First-principles data

r2SCAN run on TaW [Fd-3m], interstitial C (remark: sensitive to the k-mesh) finished: E_bind (single C interstitial) = -0.09 eV
r2SCAN+rVV10 run on Tm₂InTe [P4/mmm, No. 123] (remark: 4f moments left out) finished: total magnetic moment per atom = 0.00 Bohr magnetons per atom
r2SCAN run on Mg2Ni3Si-type Sm₂Rh₃Ga, (011̄2) slab finished: r2SCAN E_ads(CH₄, molecular) = -0.24 eV
HSE06 run on Y₅AsS₄ [Immm, No. 71] finished: calculated band gap = 0.00 eV
r2SCAN run on Ba₂AsBr [R3̄m, No. 166], neutral Br vacancy, Br-rich finished: formation energy E_f = 4.30 eV
r2SCAN+rVV10 run on Ba₂CuO₂Br₂ [I4/mmm, No. 139] finished: volumetric mass density = 5.88 g/cc, formation energy with respect to competing phases = 10 meV per atom, energy of cohesion = 4.66 eV per atom
r2SCAN run on Ca₄Ta₂O₉ [P3̄c1, No. 165] finished: self-trapped hole level depth = 2.22 eV, hole self-trapping energy = 0.90 eV, depth of the self-trapped hole level on O = 2.22 eV
HSE06 run on Mg₄VO₅ [I4/m, No. 87] finished: calculated band gap = 3.30 eV